| Formula | Symmetry | Case | Functional | Remark | Result | experiment |
|---|---|---|---|---|---|---|
| Rb3NiO2 | P42/mnm | opposite spins on successive (001) layers | r2SCAN | - | theoretical density 3.997 g cm⁻³; average nearest-neighbor distance ⟨d_NN⟩ 2.298 angstrom | - |
| FePSe | Immm | - | PBEsol | - | theoretical density 6.525 g cm⁻³; average nearest-neighbor distance ⟨d_NN⟩ 2.392 angstrom; lattice parameter a 3.235 angstrom; b 4.805 angstrom; c-axis length 10.86 angstrom; average of the 9 shortest interatomic distances from the Fe site 2.458 angstrom | FePSe (arsenopyrite type, P21/c): density = 6.2 g/cm³ (298 K, X-ray density) |
| Cs2SbF6 | Fm-3m | - | r2SCAN | - | theoretical density 4.264 g cm⁻³; average nearest-neighbor distance ⟨d_NN⟩ 2.307 angstrom; lattice parameter a 9.210 angstrom; average of the 6 shortest interatomic distances from the Sb site 2.033 angstrom | - |
| Rh2Pt2Ni3Al7 | P4/mmm | - | r2SCAN | - | theoretical density 8.810 g cm⁻³; average nearest-neighbor distance ⟨d_NN⟩ 2.544 angstrom; lattice parameter a 2.914 angstrom; c-axis length 21.34 angstrom; average of the 14 shortest interatomic distances from the Rh site 2.758 angstrom | - |
| CsRbPdSe2 | C2/m | ordered C2/m structure with 36% unlike-atom pairs | HSE06 | - | theoretical density 5.120 g cm⁻³; average nearest-neighbor distance ⟨d_NN⟩ 2.923 angstrom; lattice parameter a 15.53 angstrom; b 7.797 angstrom; c-axis length 11.18 angstrom; lattice parameter β (conventional cell) 112.2 degrees | - |
| TaSn3S5Te3 | P3m1 | - | r2SCAN+D3(BJ) | - | theoretical density 6.070 g cm⁻³; average nearest-neighbor distance ⟨d_NN⟩ 2.737 angstrom; lattice parameter a 3.487 angstrom; c-axis length 28.06 angstrom; average of the 6 shortest interatomic distances from the Sn site 2.949 angstrom | - |
| Sc4AuCu2Zn | R-3m | - | r2SCAN | - | theoretical density 6.568 g cm⁻³; average nearest-neighbor distance ⟨d_NN⟩ 2.804 angstrom; lattice parameter a 4.663 angstrom; c-axis length 22.93 angstrom; average of the 8 shortest interatomic distances from the Au site 2.863 angstrom | - |
| Sr3Mg2Ag2Bi4 | P-3m1 | - | r2SCAN | - | theoretical density 6.597 g cm⁻³; average nearest-neighbor distance ⟨d_NN⟩ 3.050 angstrom; lattice parameter a 4.870 angstrom; c-axis length 16.70 angstrom; Bi-site bond distance averaged over the first neighbor shell 2.899 angstrom | - |
| Mo7Ru | Im-3m | - | PBEsol | - | theoretical density 10.62 g cm⁻³; average nearest-neighbor distance ⟨d_NN⟩ 2.697 angstrom; lattice parameter a 6.229 angstrom; average of the 8 shortest interatomic distances from the Mo site 2.697 angstrom | - |
| Ge3TeS3Se2 | P3m1 | - | r2SCAN+D3(BJ) | - | theoretical density 5.044 g cm⁻³; average nearest-neighbor distance ⟨d_NN⟩ 2.504 angstrom; lattice parameter a 3.502 angstrom; c-axis length 18.59 angstrom; average of the 6 shortest interatomic distances from the Ge site 2.540 angstrom | - |
| Zn2Ga2S5 | P63/mmc | - | r2SCAN+rVV10 | - | theoretical density 4.121 g cm⁻³; average nearest-neighbor distance ⟨d_NN⟩ 2.322 angstrom; lattice parameter a 3.647 angstrom; c-axis length 30.12 angstrom; average of the 7 shortest interatomic distances from the Zn site 2.577 angstrom | - |
| ordered NaZn0.5Cd0.5As | P-4m2 | - | HSE06 | - | theoretical density 4.660 g cm⁻³; average nearest-neighbor distance ⟨d_NN⟩ 2.802 angstrom; lattice parameter a 4.303 angstrom; c-axis length 7.190 angstrom; average of the 18 shortest interatomic distances from the Na site 3.624 angstrom | - |
| MgNiGa5 | P4/mmm | - | PBEsol | - | theoretical density 6.315 g cm⁻³; average nearest-neighbor distance ⟨d_NN⟩ 2.576 angstrom; lattice parameter a 4.136 angstrom; c-axis length 6.633 angstrom; average of the 14 shortest interatomic distances from the Mg site 2.948 angstrom | - |
| CoGeO3 | R32 | - | r2SCAN | - | theoretical density 6.123 g cm⁻³; average nearest-neighbor distance ⟨d_NN⟩ 1.925 angstrom; lattice parameter a 5.041 angstrom; c-axis length 13.27 angstrom; average of the 6 shortest interatomic distances from the Co site 2.104 angstrom | - |
| ordered LaHg3Si0.5Ge0.5 | Amm2 | - | r2SCAN | - | theoretical density 10.88 g cm⁻³; average nearest-neighbor distance ⟨d_NN⟩ 2.792 angstrom; lattice parameter a 6.409 angstrom; b 6.410 angstrom; c-axis length 11.76 angstrom; Hg-site bond distance averaged over the first neighbor shell 2.808 angstrom | - |
| WCoFe6 | Fmmm | - | PBEsol | doubtful | theoretical density 11.15 g cm⁻³; average nearest-neighbor distance ⟨d_NN⟩ 2.379 angstrom; lattice parameter a 4.933 angstrom; b 7.002 angstrom; c-axis length 9.969 angstrom; average of the 12 shortest interatomic distances from the Fe site 2.472 angstrom | - |
| Rb3VSeTe3 | R3m | - | r2SCAN | - | theoretical density 3.906 g cm⁻³; average nearest-neighbor distance ⟨d_NN⟩ 2.763 angstrom; lattice parameter a 12.48 angstrom; c-axis length 7.272 angstrom; average of the 4 shortest interatomic distances from the V site 2.457 angstrom | - |
| K2PtCl6-type Rb2MoBr6 | - | - | PBEsol | - | theoretical density 4.417 g cm⁻³; average nearest-neighbor distance ⟨d_NN⟩ 2.781 angstrom; lattice parameter a 10.39 angstrom; average of the 6 shortest interatomic distances from the Mo site 2.525 angstrom | a = 10.5 Å (cubic) |
| MgCd5Se6 | P-62m | - | HSE06 | - | theoretical density 5.387 g cm⁻³; average nearest-neighbor distance ⟨d_NN⟩ 2.632 angstrom; lattice parameter a 7.938 angstrom; c-axis length 5.988 angstrom; average of the 5 shortest interatomic distances from the Cd site 2.792 angstrom | - |
| SrCaAg2O4 | C2/m | - | HSE06 | - | theoretical density 5.790 g cm⁻³; average nearest-neighbor distance ⟨d_NN⟩ 2.147 angstrom; lattice parameter a 9.850 angstrom; b 9.438 angstrom; c-axis length 7.045 angstrom; lattice parameter β (conventional cell) 134.5 degrees | - |
| ordered Ta2.5Nb2.5Mn | Pmm2 | ordered Pmm2 structure with 34% unlike-atom pairs | r2SCAN | - | theoretical density 12.21 g cm⁻³; average nearest-neighbor distance ⟨d_NN⟩ 2.706 angstrom; lattice parameter a 3.220 angstrom; b 4.625 angstrom; c-axis length 13.51 angstrom | - |
| BaSnO3 | R-3 | - | r2SCAN | - | theoretical density 6.225 g cm⁻³; average nearest-neighbor distance ⟨d_NN⟩ 2.178 angstrom; lattice parameter a 5.699 angstrom; c-axis length 17.30 angstrom; average of the 6 shortest interatomic distances from the Ba site 2.717 angstrom | BaSnO3 (cubic perovskite, Pm-3m): density = 7.23 g/cm³ (calculated from measured lattice constant) |
| TiGaF6 | R-3 | - | PBEsol | - | theoretical density 3.786 g cm⁻³ | - |
| ZnAl2SnO6 | R3 | ordered R3 structure with 77% unlike-atom pairs | HSE06 | - | theoretical density 5.637 g cm⁻³; average nearest-neighbor distance ⟨d_NN⟩ 1.914 angstrom; lattice parameter a 5.034 angstrom; c-axis length 26.90 angstrom | - |